Ga3Cu2La (P6/mmm, no. 191) by TM → volume 16.8 Å³/atom
NbMoGe2 (P3m1) by PBEsol → density of states within about 0.2 eV of the Fermi level 0.538 states/eV per atom, shear modulus (Hill average) 47.95 GPa, Young's modulus (Hill average) 132.1 GPa, elastic constant C11 182.0 GPa, elastic constant C12 159.1 GPa, elastic constant C13 178.2 GPa
Ga2InBAs3P (Cm, no. 8) by PBEsol → lowest optical phonon at the zone centre (negative if imaginary) 44.70 cm⁻¹
MnV2 (I4/mmm, no. 139), -0.5% equibiaxial strain in (110) by PET-OMat-S (machine-learned potential) → energy relative to the unstrained cell 0.636 meV/atom, mean in-plane stress, positive in tension -1.631 GPa
RuTaAs (F-43m, no. 216) by SCAN → volume 17.0 Å³/atom
AlBP2 (P3m1, no. 156), +1.5% [1-100] uniaxial strain by PBEsol → energy relative to the unstrained cell 1.955 meV/atom, uniaxial stress, positive in tension 2.667 GPa
Cd2Ba (P6/mmm, no. 191) by PBEsol → bulk modulus 25 GPa
ZnBeSi2SbP3 (P1, no. 1) by r2SCAN (remark: doubtful) → mean electron effective mass 0.36 m_e
MgGeF6 (Fm-3m) by PET-MAD-S 1.6 (machine-learned potential) → volume 13.4 Å³/atom
BiPbCaBa (Pmmm, no. 47) by PET-OMAD-S (machine-learned potential) → bulk modulus 31 GPa
MoKCs2F6 (Fm-3m, no. 225) by HSE06 → lowest optical phonon at the zone centre (negative if imaginary) 30.84 cm⁻¹
ordered SrMg0.5Zn0.5 (P4/mmm, no. 123), +2.25% shear, axes [100] and [001] by r2SCAN (remark: without LO-TO splitting) → highest zone-center phonon frequency 168 cm-1
TiMgF6 (Fm-3m, no. 225) by HSE06 → formation energy -3.68 eV/atom
ordered Hf0.5Ti0.5S2 (Pmn21, no. 31) by HSE12 → calculated band gap 1.39 eV
ordered Al0.5In0.5GaS2Se (P1, no. 1), +2.4% axial strain along [010] at fixed cross-section by r2SCAN → calculated smallest direct gap 1.256 eV
ThLaN2I (P21/m, no. 11), at a pressure of 2 GPa by r2SCAN → volume 25.1 Å³/atom
ordered Rb0.5Li0.5Cl (P4/nmm, no. 129) by LDA → formation energy -2.07 eV/atom
AlCuAuZr (F-43m, no. 216) by r2SCAN → formation energy -0.47 eV/atom
TiS (P63/mmc), +4.5% shear strain between [11-20] and [1-100] by vdW-DF2 (remark: without LO-TO splitting) → highest zone-center phonon frequency 304 cm-1
Al (Cmcm) by rev-vdW-DF2 → density of states within about 0.2 eV of the Fermi level 0.384 states/eV per atom, mean Fermi velocity 12.87 10⁵ m/s
Zn3S2Te (I-4m2, no. 119), -0.5% [001] uniaxial strain by PBEsol → volume 21.9 Å³/atom
NiNO2F6 (Cmmm), at 1.5 GPa by rVV10 → density of states within about 0.2 eV of the Fermi level 0.685 states/eV per atom, spin polarisation near the Fermi level -80.78 %, largest spin moment on one atom 0.365 μB
Ba6MgZnS8 (R32) by HSE06 → lowest optical phonon at the zone centre (negative if imaginary) 58.06 cm⁻¹
KLaPbSeTe2 (Cmcm, no. 63) by vdW-DF-cx → hole mass (harmonic mean over directions) 0.656 m_e
PbCdGeO4 (Pmc21, no. 26), +1.6% equibiaxial strain in (100) by HSEsol+SOC (remark: doubtful) → calculated smallest direct gap 0.361 eV
BaSrIn4S4Se4 (C222), at 4 GPa by BEEF-vdW → volume 27.1 Å³/atom
CuLaMgP2 (P3m1, no. 156) by HSE06 → mean electron effective mass 0.50 m_e
MgCa2N6C6O6 (R-3, no. 148) by MACE-MPA-0 (machine-learned potential) → bulk modulus 82 GPa
ordered In0.25Ga0.5Al0.25P (Pm, no. 6) by PET-OMat-S (machine-learned potential) → formation energy -0.40 eV/atom
NaScSe2 (R3m, no. 160) by PBEsol → static dielectric constant 14.8
Ir3MnV2 (P4/mmm, no. 123) by PBEsol → volume 13.6 Å³/atom
Zn4PdSr (F-43m, no. 216) by SevenNet-0 (machine-learned potential) → elastic constant C11 61.66 GPa, elastic constant C12 59.12 GPa, elastic constant C44 -32.27 GPa